{"compound": "AlN", "system": "iron dopant on an aluminum site (Fe(Al)), defect conc. 1E20/cm³, zero charge, 5 unpaired e⁻, directional avg.", "method": "PBEsol (partly with r2SCAN force constants) + T-matrix and Boltzmann transport", "remark": "the same calculation in r2SCAN missed its lab check; leaves out scattering by the defect's spin or reorientation", "κ_L (300 K, defect mass perturbation only) [W m-1 K-1]": 209, "phonon thermal conductivity at 300 K with defect-induced force-constant changes but no mass difference [W m-1 K-1]": 262}
{"compound": "diamond cubic Si", "space_group": "Fd-3m", "system": "N on Si's site, neutral, 1 unpaired electron, N relaxed off the site, 1e20 defects/cm³", "method": "PBEsol (partly with r2SCAN force constants) + T-matrix and Boltzmann transport", "remark": "the same calculation in r2SCAN missed its lab check; leaves out scattering by the defect's spin or reorientation; from a small supercell, whose images affect the defect strongly; sensitive to a small gap between the defect's levels", "phonon thermal conductivity at 300 K with mean free paths limited to 20 nm by boundary scattering [W m-1 K-1]": 11.1, "phonon thermal conductivity at 300 K with mean free paths limited to 100 nm by boundary scattering [W m-1 K-1]": 19.9, "phonon thermal conductivity at 300 K with mean free paths limited to 1000 nm by boundary scattering [W m-1 K-1]": 32.9}
{"compound": "cubic BN", "system": "germanium dopant on a boron site (Ge(B)), charge state +1, free-carrier scattering neglected", "method": "r2SCAN + T-matrix and Boltzmann transport", "remark": "this method missed its lab check on dopants that give free carriers; the defect's scattering is probably a little low", "k_L (300 K, defect conc. 1e17 cm⁻³) [W m-1 K-1]": 810, "κ_ph (T = 300 K, n_def = 1 × 10¹⁸ cm⁻³) [W m-1 K-1]": 781, "κ_L at 300 K with 1 × 10¹⁹ defects/cm³ [W m-1 K-1]": 644, "k_ph (300 K, defect conc. 1e20 cm⁻³) [W m-1 K-1]": 348, "lattice thermal conductivity κ_L (300 K, 1e21 defects/cm³) [W m-1 K-1]": 110}
{"compound": "rhombohedral ZnInGaO₄", "space_group": "R3m", "system": "cobalt dopant on a gallium site (Co(Ga)), ordered model, q = 0, 2 unpaired e⁻, defect density 1e20 cm⁻³, orientational average", "method": "HSE06 (partly with r2SCAN force constants) + T-matrix and Boltzmann transport", "remark": "the same calculation in r2SCAN missed its lab check; leaves out scattering by the defect's spin or reorientation; the real, disordered material conducts heat much less well", "phonon thermal conductivity at 300 K with mean free paths limited to 20 nm by boundary scattering [W m-1 K-1]": 5.78, "phonon thermal conductivity at 300 K with mean free paths limited to 100 nm by boundary scattering [W m-1 K-1]": 10.5, "phonon thermal conductivity at 300 K with mean free paths limited to 1000 nm by boundary scattering [W m-1 K-1]": 17.9}
{"compound": "cubic BAs", "space_group": "F-43m", "system": "yttrium dopant on a boron site (Y(B)), neutral, off-site Y, vacancy–interstitial-like, defect concentration 1×10²⁰ cm⁻³", "method": "PBEsol (partly with r2SCAN force constants) + T-matrix and Boltzmann transport", "remark": "the same calculation in r2SCAN missed its lab check; from a small supercell, whose images affect the defect strongly", "κ_L (300 K, defect mass perturbation only) [W m-1 K-1]": 190, "phonon thermal conductivity at 300 K with defect-induced force-constant changes but no mass difference [W m-1 K-1]": 105}
{"compound": "GaP", "system": "molybdenum dopant on a gallium site (Mo(Ga)), -1 charge state, 1 × 10²⁰ defects per cm³, excluding phonon scattering by free carriers", "method": "HSE06 (partly with r2SCAN force constants) + T-matrix and Boltzmann transport", "remark": "the same calculation in r2SCAN missed its lab check on dopants that give free carriers; from a small supercell, whose images affect the defect strongly", "κ_L (300 K, defect mass perturbation only) [W m-1 K-1]": 88.1}
{"compound": "4H-SiC", "system": "niobium dopant on a carbon site (Nb(C)), 4H polytype, C k site, charge state +2, 1 unpaired electron, Nb relaxed off-site, free-carrier scattering neglected, defect concentration 1×10²⁰ cm⁻³", "method": "HSE06 (partly with r2SCAN force constants) + T-matrix and Boltzmann transport", "remark": "the same calculation in r2SCAN missed its lab check on dopants that give free carriers; the defect's scattering is probably a little low; leaves out scattering by the defect's spin or reorientation; from a small supercell, whose images affect the defect strongly", "κ_lat perpendicular to c at 300 K [W m-1 K-1]": 144, "phonon thermal conductivity parallel to the c-axis at T = 300 K [W m-1 K-1]": 134}
{"compound": "bixbyite In₂O₃", "space_group": "Ia-3", "system": "gallium dopant on an indium site (Ga(In)), In(S₆) site, q = +2, without phonon-carrier scattering, n_def = 1e20 cm⁻³", "method": "r2SCAN + T-matrix and Boltzmann transport", "remark": "this method missed its lab check on dopants that give free carriers; the defect's scattering is probably a little low; rough, as an atom is too loosely held to be harmonic", "phonon thermal conductivity at 300 K with defect-induced force-constant changes but no mass difference [W m-1 K-1]": 9.09}
{"compound": "alpha-Ga2O3", "space_group": "R-3c", "system": "Hf on Ga's site, charge +1, no free-carrier scattering, 1e20 defects/cm³", "method": "HSE06 (partly with r2SCAN force constants) + T-matrix and Boltzmann transport", "remark": "the same calculation in r2SCAN missed its lab check on dopants that give free carriers; the defect's scattering is probably a little low", "κ_lat perpendicular to c at 300 K [W m-1 K-1]": 12.3, "phonon thermal conductivity parallel to the c-axis at T = 300 K [W m-1 K-1]": 13.4}
{"compound": "C", "space_group": "Fd-3m", "system": "Zr on C's site, neutral", "method": "r2SCAN + T-matrix and Boltzmann transport", "remark": "this method missed its lab check; rough, as it's largely extrapolated to long waves", "lattice thermal conductivity κ_L (300 K, 1e21 defects/cm³) [W m-1 K-1]": 114}
{"compound": "zinc-blende BP", "space_group": "F-43m", "system": "W on B's site, charge +1, 2 unpaired electrons, no free-carrier scattering, 1e20 defects/cm³", "method": "r2SCAN + T-matrix and Boltzmann transport", "remark": "this method missed its lab check on dopants that give free carriers; leaves out scattering by the defect's spin or reorientation", "κ_L (300 K, defect mass perturbation only) [W m-1 K-1]": 123, "phonon thermal conductivity at 300 K with defect-induced force-constant changes but no mass difference [W m-1 K-1]": 187}
{"compound": "ZnTe", "system": "cadmium dopant on a zinc site (Cd(Zn)), uncharged defects, concentration 1×10^20 cm^-3", "method": "PBEsol (partly with r2SCAN force constants) + T-matrix and Boltzmann transport", "remark": "the same calculation in r2SCAN missed its lab check; a lower structure may have been missed; this charge state may not be the stable one", "κ_L (300 K, defect mass perturbation only) [W m-1 K-1]": 19.6, "phonon thermal conductivity at 300 K with defect-induced force-constant changes but no mass difference [W m-1 K-1]": 19.6}
{"compound": "MgO", "system": "chromium dopant on a magnesium site (Cr(Mg)), net charge: +1, unpaired electrons: 3, free-carrier scattering omitted", "method": "PBEsol (partly with r2SCAN force constants) + T-matrix and Boltzmann transport", "remark": "the same calculation in r2SCAN missed its lab check on dopants that give free carriers; the defect's scattering is probably a little low; leaves out scattering by the defect's spin or reorientation", "k_L (300 K, defect conc. 1e17 cm⁻³) [W m-1 K-1]": 54.2, "κ_ph (T = 300 K, n_def = 1 × 10¹⁸ cm⁻³) [W m-1 K-1]": 54.2, "κ_L at 300 K with 1 × 10¹⁹ defects/cm³ [W m-1 K-1]": 53.5, "k_ph (300 K, defect conc. 1e20 cm⁻³) [W m-1 K-1]": 48.6, "lattice thermal conductivity κ_L (300 K, 1e21 defects/cm³) [W m-1 K-1]": 31.4}
{"compound": "AlAs", "system": "carbon dopant on an aluminum site (C(Al)), charge state +1, free-carrier scattering neglected", "method": "HSE06 (partly with r2SCAN force constants) + T-matrix and Boltzmann transport", "remark": "the same calculation in r2SCAN missed its lab check on dopants that give free carriers; the defect's scattering is probably a little low", "k_L (300 K, defect conc. 1e17 cm⁻³) [W m-1 K-1]": 99.9, "κ_ph (T = 300 K, n_def = 1 × 10¹⁸ cm⁻³) [W m-1 K-1]": 97.9, "κ_L at 300 K with 1 × 10¹⁹ defects/cm³ [W m-1 K-1]": 84.0, "k_ph (300 K, defect conc. 1e20 cm⁻³) [W m-1 K-1]": 48.5, "lattice thermal conductivity κ_L (300 K, 1e21 defects/cm³) [W m-1 K-1]": 21.1}
{"compound": "GaN", "system": "arsenic dopant on a gallium site (As(Ga)), defects of charge +2, no scattering by free electrons or holes, mean over crystal directions", "method": "r2SCAN + T-matrix and Boltzmann transport", "remark": "this method missed its lab check on dopants that give free carriers; the defect's scattering is probably a little low", "k_L (300 K, defect conc. 1e17 cm⁻³) [W m-1 K-1]": 240, "κ_ph (T = 300 K, n_def = 1 × 10¹⁸ cm⁻³) [W m-1 K-1]": 239, "κ_L at 300 K with 1 × 10¹⁹ defects/cm³ [W m-1 K-1]": 229, "k_ph (300 K, defect conc. 1e20 cm⁻³) [W m-1 K-1]": 177, "lattice thermal conductivity κ_L (300 K, 1e21 defects/cm³) [W m-1 K-1]": 101}
{"compound": "ZnO", "system": "scandium dopant on a zinc site (Sc(Zn)), defects of charge +1 at 1×10²⁰ cm⁻³, no scattering by free electrons or holes, mean over crystal directions", "method": "PBEsol (partly with r2SCAN force constants) + T-matrix and Boltzmann transport", "remark": "the same calculation in r2SCAN missed its lab check on dopants that give free carriers; the defect's scattering is probably a little low", "phonon thermal conductivity at 300 K with defect-induced force-constant changes but no mass difference [W m-1 K-1]": 41.0}
{"compound": "zinc-blende GaAs", "space_group": "F-43m", "system": "W on Ga's site, charge +1, 2 unpaired electrons, no free-carrier scattering, 1e20 defects/cm³", "method": "HSE06 (partly with r2SCAN force constants) + T-matrix and Boltzmann transport", "remark": "the same calculation in r2SCAN missed its lab check on dopants that give free carriers; the defect's scattering is probably a little low; leaves out scattering by the defect's spin or reorientation", "phonon thermal conductivity at 300 K with mean free paths limited to 20 nm by boundary scattering [W m-1 K-1]": 5.70, "phonon thermal conductivity at 300 K with mean free paths limited to 100 nm by boundary scattering [W m-1 K-1]": 11.1, "phonon thermal conductivity at 300 K with mean free paths limited to 1000 nm by boundary scattering [W m-1 K-1]": 18.6}
{"compound": "monoclinic HfO₂", "space_group": "P2₁/c", "system": "arsenic dopant on an oxygen site (As(O)), threefold O site, charge -1, As relaxed off the site, no free-carrier scattering, 1e20 defects/cm³, axes a < b < c", "method": "r2SCAN + T-matrix and Boltzmann transport", "remark": "this method missed its lab check on dopants that give free carriers; the defect's scattering is probably a little low; the host's anharmonic force constants fit less well than usual", "lattice thermal conductivity along the a axis at 300 K [W m-1 K-1]": 9.56, "κ_L along b at 300 K [W m-1 K-1]": 10.3, "lattice thermal conductivity κ_L along c* at 300 K [W m-1 K-1]": 8.33}
{"compound": "beta-Si₃N₄", "system": "germanium dopant on a silicon site (Ge(Si)), charge state -2, off-site Ge (interstitial–vacancy-like), free-carrier scattering neglected, directionally averaged", "method": "HSE06 (partly with r2SCAN force constants) + T-matrix and Boltzmann transport", "remark": "the same calculation in r2SCAN missed its lab check on dopants that give free carriers; the defect's scattering is probably a little low; may not be converged in the phonon mesh; this method makes the pure crystal's conductivity far too high", "k_L (300 K, defect conc. 1e17 cm⁻³) [W m-1 K-1]": 203, "κ_ph (T = 300 K, n_def = 1 × 10¹⁸ cm⁻³) [W m-1 K-1]": 197, "κ_L at 300 K with 1 × 10¹⁹ defects/cm³ [W m-1 K-1]": 158, "k_ph (300 K, defect conc. 1e20 cm⁻³) [W m-1 K-1]": 78.7}
{"compound": "zincblende Ge₀.₅Si₀.₅", "system": "iron at an interstitial site (Feᵢ), ordered configuration, charge state 0, spin S = 2/2, n_def = 1 × 10²⁰ cm⁻³", "method": "r2SCAN + T-matrix and Boltzmann transport", "remark": "this method missed its lab check; leaves out scattering by the defect's spin or reorientation; the real, disordered material conducts heat much less well", "phonon thermal conductivity at 300 K with mean free paths limited to 20 nm by boundary scattering [W m-1 K-1]": 8.74, "phonon thermal conductivity at 300 K with mean free paths limited to 100 nm by boundary scattering [W m-1 K-1]": 20.2, "phonon thermal conductivity at 300 K with mean free paths limited to 1000 nm by boundary scattering [W m-1 K-1]": 41.5}
{"compound": "alpha-Al2O3", "space_group": "R-3c", "system": "Br on O's site, charge +1, no free-carrier scattering, 1e20 defects/cm³, averaged over directions", "method": "PBEsol (partly with r2SCAN force constants) + T-matrix and Boltzmann transport", "remark": "the same calculation in r2SCAN missed its lab check on dopants that give free carriers; the defect's scattering is probably a little low", "phonon thermal conductivity at 300 K with defect-induced force-constant changes but no mass difference [W m-1 K-1]": 30.2}
{"compound": "Ge", "system": "substitutional magnesium atom (Mg(Ge)), charge state -2, free-carrier scattering neglected", "method": "HSE06 (partly with r2SCAN force constants) + T-matrix and Boltzmann transport", "remark": "the same calculation in r2SCAN missed its lab check on dopants that give free carriers", "k_L (300 K, defect conc. 1e17 cm⁻³) [W m-1 K-1]": 66.4, "κ_ph (T = 300 K, n_def = 1 × 10¹⁸ cm⁻³) [W m-1 K-1]": 65.4, "κ_L at 300 K with 1 × 10¹⁹ defects/cm³ [W m-1 K-1]": 58.6, "k_ph (300 K, defect conc. 1e20 cm⁻³) [W m-1 K-1]": 38.5, "lattice thermal conductivity κ_L (300 K, 1e21 defects/cm³) [W m-1 K-1]": 15.8}
{"compound": "zinc-blende InAs", "space_group": "F-43m", "system": "Ge on In's site, charge +1, no free-carrier scattering, 1e20 defects/cm³", "method": "HSE06 (partly with r2SCAN force constants) + T-matrix and Boltzmann transport", "remark": "the same calculation in r2SCAN missed its lab check on dopants that give free carriers; the defect's scattering is probably a little low", "phonon thermal conductivity at 300 K with defect-induced force-constant changes but no mass difference [W m-1 K-1]": 22.9}